Compound, Space group, Method, Remark, Result, experiment
ordered MoSe1.25Te0.75, P3m1, optB86b-vdW, doubtful, hole mass (harmonic mean over directions) 1.361 m_e, -
Ca2Au2AsBi, P3m1, DFT-r2SCAN, -, density of states within about 0.2 eV of the Fermi level 0.085 states/eV per atom; shear modulus (Hill average) 23.91 GPa; Young's modulus (Hill average) 61.95 GPa; elastic constant C11 121.8 GPa; elastic constant C12 76.00 GPa; elastic constant C13 28.00 GPa, -
CdS, R3m, DFT (LDA), doubtful: it includes the strain energy of another functional's geometry, formation energy -0.66 eV/atom, "CdS (greenockite, P63mc): formation enthalpy -161.9 kJ/mol (298.15 K)"
InVF3, Pm-3m, DFT-HSE06, -, lattice constant a 4.207 Å; density 4.966 g/cm³; mean distance to the nearest neighbour 2.278 Å; shortest distance from F to its first shell of neighbours 2.104 Å; longest distance from F to its first shell of neighbours 2.104 Å, -